VSnTe4 (P3m1, trigonal) was studied in DFT (PBEsol), where its net moment equals 0.3 μB per atom.
Hf2TiSiO8 (I-4m2, tetragonal) (under uniaxial strain of +1.2% in the [110] direction) was studied in optB88-vdW, where its energy relative to the unstrained cell equals 0.749 meV/atom and its uniaxial stress, positive in tension equals 1.763 GPa.
Al2AsPO8 (I-4, tetragonal) was studied in PET-MAD-S 1.6 (machine-learned potential), where its volume equals 16 Å³ per atom.
Within hybrid DFT (HSE06), zinc-blende SiGe (F-43m) is found to have a calculated smallest direct gap of 2.518 eV.
Within AIREBO (force field), carbon (Fd-3m, cubic) ((111)-plane biaxial strain: +1%) is found to have a lowest optical phonon at the zone centre (negative if imaginary) of 1583 cm⁻¹.
Ga3PAs2 (Imm2, orthorhombic) was studied in DFT (PBEsol), where its mean electron mass equals 0.05 electron masses.
Within DFT (PBE), Mn2PCl (P-6m2, hexagonal) is found to have a largest spin moment on one atom of 3.571 μB.
Bi2Al4O9 (Pbam, orthorhombic) ((001)-plane biaxial strain: -2%) was studied in DFT (PBEsol), where its mean electron mass equals 0.56 electron masses.